Simulation summary

We ran AM05 on BaLaCuO4 (I4mm) and found that its density of states within about 0.4 eV of the Fermi level is 0.280 states/eV per atom.

When Ag substituting for Cu (next to 9 Cu and 3 Ni) in CoNi3Cu3 (R3m) (16.7% Ag) is calculated with rMS-RPBEl, the density of states within about 0.4 eV of the Fermi level is 0.773 states/eV per atom, the spin polarisation near the Fermi level is -59.03 %, the net spin moment of the cell is 7.793 μB and the largest spin moment on one atom is 1.872 μB.

When Nb substituting for Co in V3Co (Pm-3n) (1 in 8) is calculated with GGA-PBEsol, the density of states within about 0.4 eV of the Fermi level is 1.036 states/eV per atom.

We ran r²SCAN on Mn replacing Hf in Hf2AlGe4 (P-4m2) (1/8 substitution) and found that its density of states within about 0.4 eV of the Fermi level is 0.312 states/eV per atom, its spin polarisation near the Fermi level is 12.87 %, its net spin moment of the cell is 2.8 μB and its largest spin moment on one atom is 3.718 μB.

We ran r²SCAN on a neutral Br vacancy in HfTiBr6 (P-31m) (calculated in a cell of 24 atoms) and found that its density of states within about 0.4 eV of the Fermi level is 0.307 states/eV per atom, its spin polarisation near the Fermi level is 27.11 %, its net spin moment of the cell is 2.998 μB and its largest spin moment on one atom is 1.268 μB.

We ran r2SCAN+D3(BJ) on CaCuO2 (Cmcm) and found that its density of states within about 0.4 eV of the Fermi level is 0.172 states/eV per atom.

When TiIr2Al (I4/mmm) is calculated with optB88-vdW, the density of states within about 0.4 eV of the Fermi level is 0.284 states/eV per atom.

When a neutral In-on-Pd antisite defect in PdNiIn2Bi (P3m1) (calculated in a cell of 30 atoms) is calculated with r²SCAN, the density of states within about 0.4 eV of the Fermi level is 0.446 states/eV per atom.

We ran HSE on Ti replacing vanadium (site 3 of 3) in HfV3In2C2 (P3m1) (1/12 substitution) and found that its density of states within about 0.4 eV of the Fermi level is 0.418 states/eV per atom.

When Zn replacing Co (site 2 of 3) in La2Co5B4 (Fmmm) (1/15 substitution) is calculated with HSE, the density of states within about 0.4 eV of the Fermi level is 0.251 states/eV per atom.

We ran optB88-vdW on CsCl-type ruthenium monosilicide (Pm-3m) and found that its density of states within about 0.4 eV of the Fermi level is 0.156 states/eV per atom.

We ran r²SCAN on Cu replacing Ag in SrAu2Ag2 (I4/mmm) (1/10 substitution) and found that its density of states within about 0.4 eV of the Fermi level is 0.328 states/eV per atom.

When a neutral S vacancy (next to 2 Mo and 1 V) in Mo3VS4Te4 (Imm2) (24-atom cell) is calculated with rVV10 (remark: doubtful: it relaxed to a cell whose proportions differ from the given one's by over 8%), the density of states within about 0.4 eV of the Fermi level is 0.310 states/eV per atom.

When Pd3Ag (Cmmm) is calculated with GGA-PBEsol, the density of states within about 0.4 eV of the Fermi level is 1.110 states/eV per atom.

We ran r²SCAN on a neutral Al vacancy in RuCoNi2Al4 (P4/mmm) (32-atom cell) and found that its density of states within about 0.4 eV of the Fermi level is 0.305 states/eV per atom, its spin polarisation near the Fermi level is 17.80 %, its net spin moment of the cell is 3.101 μB and its largest spin moment on one atom is 0.950 μB.

When Pb replacing W in beta-tungsten diphosphide (1/12 substitution) is calculated with r²SCAN, the density of states within about 0.4 eV of the Fermi level is 0.256 states/eV per atom.

When O substituting for N in YTaN2 (R-3m) (1 in 14) is calculated with DFT-LDA, the density of states within about 0.4 eV of the Fermi level is 0.339 states/eV per atom.

We ran r2SCAN+D3(BJ) on a neutral La-on-Ca antisite in CaLa2Zn (P4/mmm) (32-atom cell) and found that its density of states within about 0.4 eV of the Fermi level is 1.121 states/eV per atom.

We ran r2SCAN+rVV10 on Ag replacing Zn (site 1 of 3) in Ca2PdZn4Si3 (P-4m2) (1/12 substitution) and found that its density of states within about 0.4 eV of the Fermi level is 0.313 states/eV per atom.

When a neutral Ti vacancy (site 2 of 2) in ZrTi2VN4 (F222) (calculated in a cell of 32 atoms) is calculated with GGA-PBEsol, the density of states within about 0.4 eV of the Fermi level is 0.454 states/eV per atom, the net spin moment of the cell is 0.089 μB and the largest spin moment on one atom is 1.010 μB.

When Cd replacing Sc in Sc3TiN4 (Pm-3m) (doped with 8.33% cadmium) is calculated with DFT-LDA, the density of states within about 0.4 eV of the Fermi level is 0.171 states/eV per atom.

When Y2NiGe6 (Pm) is calculated with r2SCAN+SOC, the density of states within about 0.4 eV of the Fermi level is 0.254 states/eV per atom.

When Sr4Pt3P (Pmm2) is calculated with GGA-PBEsol, the density of states within about 0.4 eV of the Fermi level is 0.350 states/eV per atom.

When a neutral Ca vacancy in CaCuZnAl (R3m) (calculated in a cell of 32 atoms) is calculated with HISS, the density of states within about 0.4 eV of the Fermi level is 0.296 states/eV per atom.

We ran optB86b-vdW on GaAlNP (P-4m2) and found that its density of states within about 0.4 eV of the Fermi level is 0.101 states/eV per atom.

When ZrTa4C5 (I4/mmm) is calculated with r2SCAN+SOC, the density of states within about 0.4 eV of the Fermi level is 0.286 states/eV per atom.

When a neutral Ge vacancy (site 1 of 3) in La2Cu3PtGe4 (P-4m2) (30-atom cell) is calculated with r²SCAN, the density of states within about 0.4 eV of the Fermi level is 0.431 states/eV per atom.

We ran HSE on W substituting for Nb in NbO (Pm-3m) (16.7% W) and found that its density of states within about 0.4 eV of the Fermi level is 0.329 states/eV per atom.

We ran r²SCAN on N substituting for B (next to 6 B) in B13C2 (R-3m) (7.69% N) and found that its density of states within about 0.4 eV of the Fermi level is 0.081 states/eV per atom.

We ran r²SCAN on Co replacing Rh in Mg3Rh3In (R-3m) (doped with 16.7% cobalt) and found that its density of states within about 0.4 eV of the Fermi level is 0.438 states/eV per atom.

We ran GGA-PBEsol on Li replacing Ni in ScMnNi4 (F-43m) (1/16 substitution) and found that its density of states within about 0.4 eV of the Fermi level is 0.838 states/eV per atom, its spin polarisation near the Fermi level is -31.83 %, its net spin moment of the cell is 20.31 μB and its largest spin moment on one atom is 3.789 μB.

When a neutral Cu-on-Al antisite in TaCuAl2 (P4/mmm) (32-atom cell) is calculated with HSE, the density of states within about 0.4 eV of the Fermi level is 0.236 states/eV per atom.